First-principles data

1. zinc-blende carborundum: DFT (PBE) harmonic mean of the directional hole effective masses 0.501 m₀ [observed: hole mass 0.45 m_e (3C)]